NiGaS2Cl (R3m) by r2SCAN+rVV10 -> K$_{0}$ 44 GPa
NiTe3 (P-3m1) by r2SCAN+rVV10 -> K$_{0}$ 46 GPa
Te2SO7 (Pmn21) by r2SCAN+rVV10 -> K$_{0}$ 38 GPa
Rh3 Te8 (R$\bar{3}$, #148) by DFT (r2SCAN) -> K$_{0}$ 66 GPa
Ca1 P2 Sn2 (R$\bar{3}$m, #166) by DFT (r2SCAN) -> K$_{0}$ 49 GPa
O7 Pb1 Te2 (P2$_{1}$2$_{1}$2$_{1}$, #19) by r2SCAN+U -> K$_{0}$ 68 GPa
RbCu3Al4O8 (R-3m) by DFT (r2SCAN) -> K$_{0}$ 170 GPa
Ag2 In1 Th1 (Fm$\bar{3}$m, #225) by DFT (r2SCAN) -> K$_{0}$ 94 GPa
Mo1 Nb2 Tc2 Ti1 W1 (Pnma, #62) by DFT (r2SCAN) -> K$_{0}$ 241 GPa
Zr2(CN2)N2 (P-3m1) by DFT (r2SCAN) -> K$_{0}$ 170 GPa
Au9 K2 Mg1 (Pmm2, #25) by DFT (PBEsol) -> K$_{0}$ 91 GPa
CaY3Si8CN13 (P3) by DFT (r2SCAN) -> K$_{0}$ 174 GPa
Al2 As8 Ge3 Mg3 (I$\bar{4}$3m, #217) by DFT (PBEsol) -> K$_{0}$ 56 GPa
Pd5Cu2Ga (Pbam) by DFT (r2SCAN) -> K$_{0}$ 174 GPa
Cu2 Se3 Sr1 Zn1 (Pnma, #62) by DFT (r2SCAN) -> K$_{0}$ 52 GPa
N2 O3 Zr3 (P$\bar{1}$, #2) by DFT (PBEsol) -> K$_{0}$ 169 GPa
Al4Cr5Se12 (P2/m) by r2SCAN+U+rVV10 -> K$_{0}$ 42 GPa
Gd1 Mo5 O8 (P2$_{1}$/c, #14) by r2SCAN+U -> K$_{0}$ 114 GPa
Fe1 Pa1 Ru2 (I4/mmm, #139) by DFT (r2SCAN) -> K$_{0}$ 177 GPa
FeO2 (P42/mnm) by DFT (r2SCAN) -> K$_{0}$ 139 GPa
Al3 K1 Mg1 O12 Si2 Ti1 (C2, #5) by DFT (r2SCAN) -> K$_{0}$ 67 GPa
Ba2TaN3 (C2/c) by DFT (r2SCAN) -> K$_{0}$ 66 GPa
As4 P2 Pd3 (Pca2$_{1}$, #29) by DFT (r2SCAN) -> K$_{0}$ 110 GPa
monoclinic LaBiOS$_{2}$ by DFT (r2SCAN) -> K$_{0}$ 50 GPa